Compound & Symmetry & Method & Remark & Result & experiment \\
\hline
rock-salt MnO & - & r²SCAN+D4 & with HSE06's ε∞ & highest phonon frequency as q → 0 including the nonanalytic term 552 cm^-1; long-wavelength LO phonon frequency ωLO 552 cm^-1 & zone-centre LO phonon 550 cm⁻¹ (rocksalt, 298 K, IR reflectance) \\
chalcopyrite ZnSnP2 & - & GGA-PBEsol & - & highest phonon frequency as q → 0 including the nonanalytic term 351 cm^-1 & - \\
FeSb2O4 & P42/mbc & B3LYP & - & highest phonon frequency as q → 0 including the nonanalytic term 723 cm^-1 & - \\
V2GeC & P6_3/mmc & HSE & the same as without the splitting, since it is a metal in HSE06 & highest phonon frequency as q → 0 including the nonanalytic term 674 cm^-1 & - \\
cubic SrTiO3 & Pm-3m & r²SCAN, harmonic & - & highest phonon frequency as q → 0 including the nonanalytic term 773 cm^-1 & - \\
Nd2Zr2O7 & Fd-3m & PBE+D3 & - & highest phonon frequency as q → 0 including the nonanalytic term 738 cm^-1 & - \\
sylvite (KCl) & - & HSE06+D3 & - & highest phonon frequency as q → 0 including the nonanalytic term 220 cm^-1; long-wavelength LO phonon frequency ωLO 220 cm^-1 & zone-centre LO phonon 214 cm⁻¹ (infrared reflectivity oscillator fit) \\
rutile-type RuO2 & - & GGA-PBEsol & the same as without the splitting, since it is a metal in PBEsol & highest phonon frequency as q → 0 including the nonanalytic term 715 cm^-1 & - \\
cubic AlN & F-43m & BLYP & - & highest phonon frequency as q → 0 including the nonanalytic term 866 cm^-1; long-wavelength LO phonon frequency ωLO 866 cm^-1 & zone-centre LO phonon 902 cm⁻¹ (zincblende) \\
fluorite-type SrF2 & - & r²SCAN & - & highest phonon frequency as q → 0 including the nonanalytic term 388 cm^-1; long-wavelength LO phonon frequency ωLO 388 cm^-1 & zone-centre LO phonon 374 cm⁻¹ (infrared absorption) \\
CdSiP2 chalcopyrite & - & r²SCAN0 & - & highest phonon frequency as q → 0 including the nonanalytic term 527 cm^-1 & - \\
inverse spinel MgFe2O4 & Imma & HSE06+D3 & D3 may have made this false & highest phonon frequency as q → 0 including the nonanalytic term 754 cm^-1 & - \\
ZB InP & - & HSE & - & highest phonon frequency as q → 0 including the nonanalytic term 345 cm^-1; long-wavelength LO phonon frequency ωLO 345 cm^-1 & zone-centre LO phonon 43 meV (low temperature, photoluminescence phonon replicas) \\
bismuthinite (Bi2S3) & Pnma & r²SCAN+D4 & - & highest phonon frequency as q → 0 including the nonanalytic term 306 cm^-1 & - \\
diamond (C) & - & vdW-DF-cx & the same as without the splitting, since it has no polar mode & highest phonon frequency as q → 0 including the nonanalytic term 1299 cm^-1 & zone-centre LO phonon 1332 cm⁻¹ (diamond) \\
zinc-blende GaP & - & r²SCAN & - & highest phonon frequency as q → 0 including the nonanalytic term 398 cm^-1; long-wavelength LO phonon frequency ωLO 398 cm^-1 & zone-centre LO phonon 403 cm⁻¹ (300 K, Raman) \\
rock-salt YbS & Fm-3m & optB88-vdW & the same as without the splitting, since it is a metal in optB88-vdW & highest phonon frequency as q → 0 including the nonanalytic term 222 cm^-1 & zone-centre LO phonon 272 cm⁻¹ (300 K) \\
monoclinic GaTe & - & r²SCAN+rVV10, harmonic & - & highest phonon frequency as q → 0 including the nonanalytic term 285 cm^-1 & - \\
HT-LiCoO2 & - & revPBE+D3 & - & highest phonon frequency as q → 0 including the nonanalytic term 642 cm^-1 & - \\
K3GdF6 & P2_1/c & r²SCAN+rVV10 & with HSE06's ε∞ & highest phonon frequency as q → 0 including the nonanalytic term 465 cm^-1 & - \\
Cs2HfF6 & P-3m1 & BLYP & - & highest phonon frequency as q → 0 including the nonanalytic term 546 cm^-1 & - \\
spinel ZnMn2O4 & - & B3LYP & - & highest phonon frequency as q → 0 including the nonanalytic term 722 cm^-1 & - \\
rock-salt AgF & - & r²SCAN0 & - & highest phonon frequency as q → 0 including the nonanalytic term 314 cm^-1; long-wavelength LO phonon frequency ωLO 314 cm^-1 & zone-centre LO phonon 320 cm⁻¹ (NaCl structure) \\
mcconnellite (CuCrO2) & - & HSE & - & highest phonon frequency as q → 0 including the nonanalytic term 777 cm^-1 & - \\
312 MAX phase Ti3GeC2 & - & revTPSS & the same as without the splitting, since it is a metal in revTPSS & highest phonon frequency as q → 0 including the nonanalytic term 676 cm^-1 & - \\
zircon-type YVO4 & - & PBE+D3 & - & highest phonon frequency as q → 0 including the nonanalytic term 941 cm^-1 & - \\
Nb3Br8 & R-3m & RPBE & it relaxed far from the starting structure & highest phonon frequency as q → 0 including the nonanalytic term 287 cm^-1 & - \\
TiS3 & P2_1/m & revPBE & - & highest phonon frequency as q → 0 including the nonanalytic term 551 cm^-1 & - \\
perovskite YFeO3 & - & r²SCAN+U, harmonic & with Born charges and ε∞ in PBEsol+U & highest phonon frequency as q → 0 including the nonanalytic term 650 cm^-1 & - \\
huebnerite MnWO4 & - & PBE+U & - & highest phonon frequency as q → 0 including the nonanalytic term 858 cm^-1 & - \\
YAG (Y3Al5O12) & - & RPBE & - & highest phonon frequency as q → 0 including the nonanalytic term 814 cm^-1 & - \\
WTe2 & Pmn21 & BEEF-vdW & the same as without the splitting, since it is a metal in BEEF-vdW & highest phonon frequency as q → 0 including the nonanalytic term 230 cm^-1 & - \\